First-principles data

compound  theory  remark  E_C relative to E_vac [eV]
chlorinated rutile TiO2(110), with 2.6 terminal Cl and 2.6 bridging Cl per nm²  r2SCAN+rVV10  this level lies at the slab's back; a thin slab's edges, which may be those of its other face  -6.14
β-Si3N4(0001) with 6.0 Cl and 6.0 NH per nm²  r2SCAN+rVV10  this level lies at the slab's back; a thin slab's edges, which may be those of its other face  -1.81
α-quartz SiO2(0001) with 9.7 F per nm²  HSE06//r2SCAN+rVV10  a thin slab's edges, which may be those of its other face  -2.56